DFT results

Hf6Zr3N in Cmc21 was studied in r2SCAN, where its electric field gradient (EFG) V_zz at nitrogen nuclei equals -0.43 ×10²¹ V/m², its asymmetry parameter of the electric field gradient at N equals 0.36, its magnitude of C_Q(N) equals 0.210 MHz and its highest N NQR frequency equals 0.177 MHz.
Within r2SCAN, CaY₂SnO₆ in R3 is found to have an electric field gradient (EFG) V_zz at calcium nuclei of 2.04 ×10²¹ V/m², an asymmetry parameter of the electric field gradient at Ca of 0.00, a magnitude of C_Q(Ca) of 2.01 MHz, a highest Ca NQR frequency of 0.431 MHz, an electric field gradient (EFG) V_zz at tin nuclei of 1.19 ×10²¹ V/m² and an asymmetry parameter of the electric field gradient at Sn of 0.00.
Mg₃TiIr₄ in P4/mmm was studied in r2SCAN, where its electric field gradient (EFG) V_zz at titanium nuclei equals -0.35 ×10²¹ V/m², its asymmetry parameter of the electric field gradient at Ti equals 0.00, its magnitude of C_Q(Ti) equals 2.10 MHz and its highest Ti NQR frequency equals 0.450 MHz.
Within r2SCAN, ScHfNi₄ in F-43m is found to have an electric field gradient (EFG) V_zz at scandium nuclei of 0.00 ×10²¹ V/m², an electric field gradient (EFG) V_zz at hafnium nuclei of 0.00 ×10²¹ V/m², an electric field gradient (EFG) V_zz at nickel nuclei of -3.40 ×10²¹ V/m², an asymmetry parameter of the electric field gradient at Ni of 0.00, a magnitude of C_Q(Ni) of 13.3 MHz and a highest Ni NQR frequency of 6.66 MHz.
Within r2SCAN, La₃Co₇C₂ in R-3m is found to have an electric field gradient (EFG) V_zz at carbon nuclei of 0.17 ×10²¹ V/m² and an asymmetry parameter of the electric field gradient at C of 0.00.
Within r2SCAN, A15 V3Pd in Pm-3n is found to have an electric field gradient (EFG) V_zz at vanadium nuclei of 1.23 ×10²¹ V/m², an asymmetry parameter of the electric field gradient at V of 0.04, a magnitude of C_Q(V) of 1.55 MHz and a highest V NQR frequency of 0.332 MHz.
Within r2SCAN+rVV10, NaInSnCl₄ in P2₁/m is found to have an electric field gradient (EFG) V_zz at sodium nuclei of -0.88 ×10²¹ V/m², an asymmetry parameter of the electric field gradient at Na of 0.73, a magnitude of C_Q(Na) of 2.22 MHz, a highest Na NQR frequency of 1.21 MHz, an electric field gradient (EFG) V_zz at indium nuclei of -11.6 ×10²¹ V/m² and an asymmetry parameter of the electric field gradient at In of 0.23.
Fe8RhS8 in Fmmm was studied in r2SCAN, where its electric field gradient (EFG) V_zz at iron nuclei equals 2.79 ×10²¹ V/m², its asymmetry parameter of the electric field gradient at Fe equals 0.95, its electric field gradient (EFG) V_zz at rhodium nuclei equals 3.25 ×10²¹ V/m² and its asymmetry parameter of the electric field gradient at Rh equals 0.37.
Within r2SCAN+rVV10, BaTlBi in P3m1 is found to have an electric field gradient (EFG) V_zz at bismuth nuclei of -12.7 ×10²¹ V/m², an asymmetry parameter of the electric field gradient at Bi of 0.00, a magnitude of C_Q(Bi) of 129 MHz and a highest Bi NQR frequency of 21.6 MHz.
La3GeN in P4/mbm was studied in r2SCAN+rVV10, where its electric field gradient (EFG) V_zz at germanium nuclei equals 6.94 ×10²¹ V/m², its asymmetry parameter of the electric field gradient at Ge equals 0.14, its magnitude of C_Q(Ge) equals 32.9 MHz, its highest Ge NQR frequency equals 5.48 MHz, its electric field gradient (EFG) V_zz at nitrogen nuclei equals 0.88 ×10²¹ V/m² and its asymmetry parameter of the electric field gradient at N equals 0.00.
Zr₁₁Fe₄Zn₉ in Cmmm was studied in r2SCAN, where its electric field gradient (EFG) V_zz at iron nuclei equals 2.58 ×10²¹ V/m² and its asymmetry parameter of the electric field gradient at Fe equals 0.08.
Within r2SCAN+rVV10, Rb2AgYCl6 in P21/c is found to have an electric field gradient (EFG) V_zz at yttrium nuclei of 0.47 ×10²¹ V/m² and an asymmetry parameter of the electric field gradient at Y of 0.64.
CaPdUO₆ in P-31c was studied in r2SCAN, where its electric field gradient (EFG) V_zz at calcium nuclei equals -1.03 ×10²¹ V/m², its asymmetry parameter of the electric field gradient at Ca equals 0.00, its magnitude of C_Q(Ca) equals 1.02 MHz, its highest Ca NQR frequency equals 0.219 MHz, its electric field gradient (EFG) V_zz at uranium nuclei equals 39.5 ×10²¹ V/m² and its asymmetry parameter of the electric field gradient at U equals 0.00.
V₂WRh₅ in Pbam was studied in r2SCAN, where its electric field gradient (EFG) V_zz at vanadium nuclei equals 0.37 ×10²¹ V/m², its asymmetry parameter of the electric field gradient at V equals 0.21, its magnitude of C_Q(V) equals 0.467 MHz, its highest V NQR frequency equals 0.100 MHz, its electric field gradient (EFG) V_zz at tungsten nuclei equals -5.59 ×10²¹ V/m² and its asymmetry parameter of the electric field gradient at W equals 0.95.
Within r2SCAN, Sr₃La in P6₃/mmc is found to have an electric field gradient (EFG) V_zz at strontium nuclei of -1.07 ×10²¹ V/m², an asymmetry parameter of the electric field gradient at Sr of 0.50, a magnitude of C_Q(Sr) of 7.93 MHz, a highest Sr NQR frequency of 1.29 MHz, an electric field gradient (EFG) V_zz at lanthanum nuclei of 2.05 ×10²¹ V/m² and an asymmetry parameter of the electric field gradient at La of 0.00.
Within r2SCAN, LiMgPaS4 in Imma is found to have an electric field gradient (EFG) V_zz at lithium nuclei of -0.071 ×10²¹ V/m², an asymmetry parameter of the electric field gradient at Li of 0.06, a magnitude of C_Q(Li) of 0.069 MHz, a highest Li NQR frequency of 0.035 MHz, an electric field gradient (EFG) V_zz at magnesium nuclei of 0.62 ×10²¹ V/m² and an asymmetry parameter of the electric field gradient at Mg of 0.02.